r²SCAN-D4/SMD//B3LYP-D4 run on the aqueous cleavage of the W-O bond of WO2(OH)-OWO2OH (a cluster model of WO3) by F⁻, 2 further explicit waters, etchant at 1 mol/L, a path on which the metal first binds the new group (remark: this method missed its lab check; includes the metal's uptake of water; the metal may hold too few waters; forms with a further bridge, which can be much lower, were left out) finished: Gibbs free energy of association of the separated reactants into the reactant complex at 25 °C = -70.7 kJ/mol, ΔG of TS1 for W-F bond formation at 25 °C with respect to the separate reactants = -58.2 kJ/mol, G(intermediate) − G(separated reactants) at 25 °C (bond intact, new non-aqua ligand on the metal) = -94.4 kJ/mol, ΔG(TS2, W–O cleavage + H transfer) vs. separated reactants at 25 °C = -65.5 kJ/mol, Gibbs free energy of the product complex relative to the separated reactants at 25 °C = -77.3 kJ/mol
r²SCAN-D4/SMD//B3LYP-D4 run on H₃PO₄-mediated Mo–O bond scission in the MoO₃ model cluster MoO₂(OH)-OMoO₂OH in water, 4 added explicit waters, c(etchant) = 1 mol/L, via initial addition of the new group to the metal (remark: this method missed its lab check; includes the metal's uptake of water; the metal may hold too few waters; forms with a further bridge, which can be much lower, were left out) finished: Gibbs free energy of association of the separated reactants into the reactant complex at 25 °C = -19.9 kJ/mol, ΔG of TS1 for Mo-O bond formation at 25 °C with respect to the separate reactants = -11.8 kJ/mol, ΔG for forming the first intermediate, with the bond unbroken and a new non-water ligand on the metal, from the separate reactants at 25 °C = -27.6 kJ/mol, relative Gibbs energy of TS2 (hydrogen transfer, 25 °C, separated reactants as zero) = -3.2 kJ/mol, G_rel of intermediate 2 after coordination of a new non-water ligand to the metal and before bond cleavage (25 °C, reference: separated reactants) = -6.9 kJ/mol, Gibbs energy ΔG of the Mo–O bond-breaking transition state TS3 at 25 °C referenced to infinitely separated reactants = 12.5 kJ/mol
ωB97M-V/C-PCM//B3LYP-D4 run on oxidative attack of aqueous HO₂⁻ on the Si–Ge bond of the Si(GeH₃)(OH)₂–GeH₃ cluster model of SiGe, 2 additional explicit water molecules, 1 M etchant, stepwise oxidation (remark: this method missed its lab check) finished: Gibbs free energy of association of the separated reactants into the reactant complex at 25 °C = -17.8 kJ/mol, G_rel of the intermediate (adduct, 25 °C, separated reactants as reference) = -22.5 kJ/mol, TS2 free energy at 25 °C referenced to infinitely separated reactants (Ge-O bond making, Si-Ge and O-O bond breaking, H transfer) = -4.3 kJ/mol, Gibbs free energy of the product complex relative to the separated reactants at 25 °C = -480.2 kJ/mol
PBE0-D3(BJ)/SMD//B3LYP-D4 run on the aqueous cleavage of the Si-C bond of Si(OH)2-CH2 in the ring Si(OH)2CH2(SiH2CH2) (a cluster model of SiC or SiCO) by HF2⁻, 3 further explicit waters, etchant at 1 mol/L, associative path (remark: this method missed its lab check) finished: Gibbs free energy of association of the separated reactants into the reactant complex at 25 °C = 11.4 kJ/mol, ΔG of TS1 for Si-F bond formation at 25 °C with respect to the separate reactants = 61.5 kJ/mol, G_rel of the intermediate (adduct, 25 °C, separated reactants as reference) = 59.1 kJ/mol, G_rel of TS2 (Si–C scission + 2 H transfers, 25 °C, zero at isolated reactants) = 80.2 kJ/mol, Gibbs free energy of the product complex relative to the separated reactants at 25 °C = -149.7 kJ/mol
PBE0-D3(BJ)/SMD//B3LYP-D4 run on HF-mediated Si–O bond scission in the SiO₂ model cluster Si(OH)₂F-OSiH₃ in water, 2 extra explicit H2O, [etchant] = 1 M, associative pathway (remark: this method missed its lab check) finished: Gibbs free energy of association of the separated reactants into the reactant complex at 25 °C = 13.6 kJ/mol, G_rel of the 1st TS (Si–F formation with 2-fold H transfer, 25 °C, separated reactants as reference) = 48.3 kJ/mol, G(first intermediate, adduct) − G(separated reactants) at 25 °C = 31.8 kJ/mol, relative Gibbs energy of TS2 (hydrogen transfer, 25 °C, separated reactants as zero) = 35.6 kJ/mol, Gibbs free energy of the second intermediate (adduct) relative to the separated reactants at 25 °C = 38.2 kJ/mol, Gibbs energy ΔG of the Si–O bond-breaking transition state TS3 at 25 °C referenced to infinitely separated reactants = 43.8 kJ/mol
ωB97M-V/C-PCM//B3LYP-D4 run on cleavage of the Si–N bond of the SiF₂-NH unit of cyclic SiF₂NH(SiH₂NH)₃, a cluster model of Si3N4, by F⁻ in aqueous solution, 3 extra explicit H2O, [etchant] = 1 M, associative pathway (remark: this method missed its lab check) finished: Gibbs free energy of association of the separated reactants into the reactant complex at 25 °C = 30.8 kJ/mol, ΔG_TS1 referenced to the separate reactants (Si–O bond making and H transfer, T = 25 °C) = 46.7 kJ/mol, G(first intermediate, adduct) − G(separated reactants) at 25 °C = 29.6 kJ/mol, relative Gibbs energy of TS2 (hydrogen transfer, 25 °C, separated reactants as zero) = 33.8 kJ/mol, Gibbs free energy of the second intermediate (adduct) relative to the separated reactants at 25 °C = 18.4 kJ/mol, relative Gibbs energy of intermediate 3 (adduct, 25 °C, separated reactants = 0) = 18.4 kJ/mol
r²SCAN-D4/SMD//B3LYP-D4 run on reaction of H₂F₃⁻ with the cyclic Si(OH)₂O(SiH₂O)₂ cluster in water (strained SiO₂ model, breaking the Si–O bond of Si(OH)₂-O), 3 extra explicit H2O, [etchant] = 1 M, associative pathway (remark: this method missed its lab check) finished: Gibbs free energy of association of the separated reactants into the reactant complex at 25 °C = -0.9 kJ/mol, ΔG_TS1 referenced to the separate reactants (Si–F bond making and H transfer, T = 25 °C) = 39.9 kJ/mol, G_rel of the intermediate (adduct, 25 °C, separated reactants as reference) = 17.3 kJ/mol, ΔG(TS2, Si–O cleavage + H transfer) vs. separated reactants at 25 °C = 27.3 kJ/mol, Gibbs free energy of the product complex relative to the separated reactants at 25 °C = -17.9 kJ/mol
ωB97M-V/SMD//B3LYP-D4 run on In–O bond cleavage in InCl₂(H₂O)-OIn(OH)₂(H₂O) (a cluster model of In₂O₃) by OH⁻ in aqueous solution, hydrolytic pathway, 1 M etchant, 3 added explicit waters (remark: this method missed its lab check; includes the metal's uptake of water; the metal may hold too few waters; forms with a further bridge, which can be much lower, were left out) finished: Gibbs free energy of association of the separated reactants into the reactant complex at 25 °C = -79.8 kJ/mol, Gibbs free energy of activation for In–O bond cleavage at 25 °C relative to the separated reactants = -51.0 kJ/mol, Gibbs free energy of the product complex relative to the separated reactants at 25 °C = -57.9 kJ/mol
ωB97M-V/C-PCM//B3LYP-D4 run on Si–N bond cleavage in Si(CH₃)(NH₂)₂-NHSiH₃ (a cluster model of SiCN) by aqueous F⁻ in the presence of NH₄⁺, microsolvated by 3 additional H2O, c(preassociated etchant) = 1 mol/L, associative path (remark: this method missed its lab check) finished: Gibbs free energy of association of the separated reactants into the reactant complex at 25 °C = 24.2 kJ/mol, ΔG of TS1 for Si-F bond formation at 25 °C with respect to the separate reactants = 48.5 kJ/mol, G(first intermediate, adduct) − G(separated reactants) at 25 °C = -6.3 kJ/mol, Gibbs free energy of the second intermediate (adduct) relative to the separated reactants at 25 °C = 55.4 kJ/mol, Gibbs free energy of TS3 (H transfer) relative to the separated reactants at 25 °C = 64.9 kJ/mol, relative Gibbs energy of intermediate 3 (adduct, 25 °C, separated reactants = 0) = 32.6 kJ/mol
PBE0-D3(BJ)/SMD//B3LYP-D4 run on Ge-Si hydrolysis step in acidic wet etching of SiGe (modeled by the Ge(SiH₃)₃-SiH₃ cluster) with aqueous H₃O⁺, 1 M etchant, +3 explicit H2O, dissociative route (remark: this method missed its lab check) finished: Gibbs free energy of association of the separated reactants into the reactant complex at 25 °C = 30.1 kJ/mol, Gibbs energy of the first transition state relative to the separated reactants (Ge-Si breaks and 2 H transfers, 25 °C) = 206.4 kJ/mol, free energy of the bond-cleaved intermediate (no replacement group bound) with respect to the isolated reactants at 25 °C = 174.2 kJ/mol, Gibbs free energy of TS2 (Ge–O bond formation) relative to the separated reactants at 25 °C = 195.7 kJ/mol, Gibbs free energy of the product complex relative to the separated reactants at 25 °C = 71.2 kJ/mol
LC-ωPBE-D3(BJ)/SMD//B3LYP-D4 run on aqueous etching of the Hf-O bond in a Hf(OH)₃-OZr(OH)₃ cluster modelling doped or mixed HfO₂ by anionic OH⁻, hydrolytic pathway, 1 M etchant, 3 added explicit waters (remark: this method missed its lab check; includes the metal's uptake of water; the metal may hold too few waters; forms with a further bridge, which can be much lower, were left out) finished: Gibbs free energy of association of the separated reactants into the reactant complex at 25 °C = -128.3 kJ/mol, Gibbs free energy of activation for Hf–O bond cleavage at 25 °C relative to the separated reactants = -65.9 kJ/mol
ωB97M-V/C-PCM//B3LYP-D4 run on Ge–Si bond cleavage in Ge(SiH₃)₂(OH)-SiH₃ (a cluster model of SiGe) by aqueous F⁻ in the presence of NH₄⁺, 1 M pre-complexed etchant, +3 explicit H2O, direct reaction, no adduct formed (remark: this method missed its lab check) finished: Gibbs free energy of association of the separated reactants into the reactant complex at 25 °C = 25.0 kJ/mol, ΔG(separated reactants → intermediate) at 25 °C, with the bond cleaved and a new substituent on the central atom = 132.8 kJ/mol, relative Gibbs energy of TS2 (hydrogen transfer, 25 °C, separated reactants as zero) = 134.3 kJ/mol, Gibbs free energy of the product complex relative to the separated reactants at 25 °C = 19.7 kJ/mol
DLPNO-CCSD(T)/CBS//B3LYP-D4 plus ωB97M-V/SMD solvation run on breaking of the Si-Si bond in Si(NH₂)₃-SiH₃ by OH⁻ in water (silicon-rich nitride modelled as a cluster), 3 extra explicit H2O, [etchant] = 1 M, associative pathway (remark: this method missed its lab check) finished: Gibbs free energy of association of the separated reactants into the reactant complex at 25 °C = 34.1 kJ/mol, ΔG of TS1 for Si-O bond formation at 25 °C with respect to the separate reactants = 62.7 kJ/mol, G(first intermediate, adduct) − G(separated reactants) at 25 °C = 25.8 kJ/mol, free energy of the second transition state (Si–Si bond breaking) with respect to the isolated reactants at 25 °C = 36.3 kJ/mol, relative free energy of the bond-cleaved second intermediate bearing a new group on its center (25 °C, sum of isolated reactants set to zero) = -14.2 kJ/mol, Gibbs free energy of TS3 (H transfer) relative to the separated reactants at 25 °C = -2.4 kJ/mol
ωB97M-V/SMD//B3LYP-D4 run on aqueous-phase scission of the Si-C linkage by H₃PO₄ in the Si(OSiH₃)₂(OH)-CH₃ cluster representing a low-κ SiCOH dielectric, 3 additional explicit water molecules, 1 M etchant, direct pathway without adduct formation (remark: this method missed its lab check) finished: Gibbs free energy of association of the separated reactants into the reactant complex at 25 °C = 27.8 kJ/mol, TS free energy vs. isolated reactants (Si-O made, Si-C broken, 3 H transfers) at 25 °C = 189.9 kJ/mol, Gibbs free energy of the product complex relative to the separated reactants at 25 °C = -69.2 kJ/mol
ωB97M-V/C-PCM//B3LYP-D4 run on aqueous cleavage of the Si-Si bond of SiH(OH)-SiH2 in the ring SiH(OH)(SiH2)5 (a cluster model of amorphous silicon) by F⁻, 3 extra explicit H2O, [etchant] = 1 M, associative pathway (remark: this method missed its lab check) finished: Gibbs free energy of association of the separated reactants into the reactant complex at 25 °C = 20.4 kJ/mol, ΔG of TS1 for Si-F bond formation at 25 °C with respect to the separate reactants = 37.9 kJ/mol, G(first intermediate, adduct) − G(separated reactants) at 25 °C = 26.6 kJ/mol, relative free energy of the bond-cleaved second intermediate bearing a new group on its center (25 °C, sum of isolated reactants set to zero) = 31.0 kJ/mol, Gibbs free energy of TS3 (H transfer) relative to the separated reactants at 25 °C = 34.2 kJ/mol, Gibbs free energy of the product complex relative to the separated reactants at 25 °C = -58.1 kJ/mol
ωB97M-V/SMD//B3LYP-D4 run on oxidation of the Si–Ge bond in SiGe (modeled by the cluster SiH₂(OH)-GeH₃) by H₂O₂ combined with HCl in aqueous solution, +3 explicit H2O, [preassociated etchant] = 1 M, stepwise oxidation (remark: this method missed its lab check) finished: Gibbs free energy of association of the separated reactants into the reactant complex at 25 °C = 19.6 kJ/mol, G_rel of the 1st TS (Si–O formation with 2-fold H transfer, 25 °C, separated reactants as reference) = 46.0 kJ/mol, G_rel of the intermediate (adduct, 25 °C, separated reactants as reference) = 35.3 kJ/mol, Gibbs energy of the second transition state relative to the separated reactants, Ge-O forms, Si-Ge breaks, O-O breaks and 2 H transfers, 25 °C = 85.7 kJ/mol, Gibbs free energy of the product complex relative to the separated reactants at 25 °C = -453.7 kJ/mol